Calculated properties

compound  system  theory  remark  result
Pca2₁ HfO₂ with 6.25% Ba on cation sites, compensated by vacancies on 3.12% of O sites  one Hf₃₀Ba₂O₆₂ quasi-random supercell as a single-domain (001) film, equibiaxial strain of +2%, Voigt axes set with 1 on the long axis and 3 on the polarization vector counted from the fluorite structure  PBEsol  not checked against measurements  C11 219 GPa; C22 293 GPa; C33 302 GPa; C23 83 GPa; C13 60 GPa; C12 54 GPa
zinc- and hafnium-codoped wurtzite GaN, with 8.33% and 8.33% of cation sites occupied, respectively  (0001) film, -2% biaxial strain, one Ga₄₀Zn₄Hf₄N₄₈ SQS, single-domain  LDA  not checked against measurements  C11 359 GPa; C12 168 GPa; C13 123 GPa; C33 385 GPa; C44 78 GPa
Pca2₁ Hf₀.₅Zr₀.₅O₂ with 6.25% Sb on cation sites, compensated by vacancies on 1.56% of O sites  0 GPa, Hf₁₅Zr₁₅Sb₂O₆₃ quasirandom supercell, single configuration, single domain, 1-axis on the long axis, 3-axis on the polarization vector as defined from cubic fluorite  r²SCAN+rVV10  not checked against measurements  C11 360 GPa; C22 364 GPa; C33 359 GPa; C23 119 GPa; C13 109 GPa; C12 143 GPa
Pca2₁ Hf₀.₅Zr₀.₅O₂ with 12.5% Sc on cation sites, compensated by vacancies on 3.12% of O sites  one Hf₁₄Zr₁₄Sc₄O₆₂ quasi-random supercell as a single-domain (001) film, equibiaxial strain of -2%, Voigt axes set with 1 on the long axis and 3 on the polarization vector counted from the fluorite structure  PBEsol  not checked against measurements; the polar phase is strongly distorted  C11 370 GPa; C22 414 GPa; C33 425 GPa; C23 157 GPa; C13 115 GPa; C12 186 GPa
magnesium- and titanium-codoped wurtzite AlN, with 8.33% and 8.33% of cation sites occupied, respectively  (0001) film, +3% biaxial strain, one Al₄₀Mg₄Ti₄N₄₈ SQS, single-domain  PBEsol  not checked against measurements  C11 301 GPa; C12 106 GPa; C13 113 GPa; C33 191 GPa; C44 116 GPa
wurtzite AlN with 2.08% Si on the cation sublattice and 2.08% C on the anion sublattice  σ = 0, monodomain, single SQS configuration, Al₄₇SiCN₄₇  r²SCAN+rVV10  not checked against measurements  C11 409 GPa; C12 140 GPa; C13 107 GPa; C33 385 GPa; C44 123 GPa
magnesium- and zirconium-codoped wurtzite Al₀.₇₅Sc₀.₂₅N, with 8.33% and 8.33% of cation sites occupied, respectively  σ = 0, monodomain, single SQS configuration, Al₂₈Sc₁₂Zr₄Mg₄N₄₈  PBEsol  not checked against measurements  C11 278 GPa; C12 145 GPa; C13 131 GPa; C33 161 GPa; C44 94 GPa
Pca2₁ HfO₂ with 6.25% Gd on cation sites, compensated by vacancies on 1.56% of O sites  one Hf₃₀Gd₂O₆₃ quasi-random supercell as a single-domain (111) film, equibiaxial strain of 0%, Voigt axes set with 1 on the long axis and 3 on the polarization vector counted from the fluorite structure  r²SCAN+rVV10  not checked against measurements  C11 384 GPa; C22 393 GPa; C33 388 GPa; C23 129 GPa; C13 117 GPa; C12 151 GPa
polar Pca2₁ phase of ZrO₂ with 3.12 cat.% Ca and 3.12 cat.% Mo  0 GPa, Zr₃₀CaMoO₆₄ quasirandom supercell, single configuration, single domain, 1-axis on the long axis, 3-axis on the polarization vector as defined from cubic fluorite  HSE06  not checked against measurements  C11 258 GPa; C22 366 GPa; C33 363 GPa; C23 114 GPa; C13 64 GPa; C12 93 GPa
polar orthorhombic (Pca21) Hf0.5Zr0.5O2 with Sc on 6.25% of the cation sites and compensating vacancies on 1.56% of the O sites  (001) film at -1% biaxial strain, one quasi-random Hf15Zr15Sc2O63 cell, single domain, axis 1 the long one and 3 along the polarization as counted from fluorite  LDA  not checked against measurements  C11 428 GPa; C22 403 GPa; C33 410 GPa; C23 147 GPa; C13 144 GPa; C12 190 GPa
wurtzite AlN with Lu on 25% of the cation sites  stress-free, one quasi-random Al36Lu12N48 cell, single domain  LDA  not checked against measurements  C11 305 GPa; C12 145 GPa; C13 130 GPa; C33 249 GPa; C44 93 GPa
Sn-doped, O-deficient polar orthorhombic Pca2_1 Hf₀.₅Zr₀.₅O₂ with Sn on 6.25% of cation sites and uncompensated vacancies on 1.56% of O sites  0 GPa, Hf₁₅Zr₁₅Sn₂O₆₃ quasirandom supercell, single configuration, single domain, 1-axis on the long axis, 3-axis on the polarization vector as defined from cubic fluorite  HSE06  not checked against measurements  C11 309 GPa; C22 383 GPa; C33 378 GPa; C23 119 GPa; C13 79 GPa; C12 114 GPa